First-principles data

- thermal ALD of Rh on Rh(111) from Rh(C2H4)2(acac), then O2, then NH3, doses: 10 Pa for 2 s then 100 Pa for 10 s then 100 Pa for 10 s, with 5 s purges, acac: acetylacetonate: a mean-field microkinetic model on RPBE//rev-vdW-DF2 (worse than guessing on published processes) (remark: this model missed its lab check; depends on steps whose barriers are unknown; the model has no sink for the precursor's carbon, so any that stays limits growth; etching; that may be false, as this functional puts deposition too far uphill; the outcome rests on a by-product's vapour pressure, which is very unsure; etching may be this functional's error) net per-cycle Rh growth at 400 °C -1.5 atoms/nm²